Computed values

compound & case & functional & remark & mixing enthalpy ΔH_mix with respect to CdI2 and MgI2 in the same 2D structure [meV atom⁻¹] \\
\hline
ordered Mg0.75Cd0.25I2 & freestanding sheet & PET-OMAD-S (machine-learned potential) & doubtful: the cell and its end members may not have kept one structure & 0.949 \\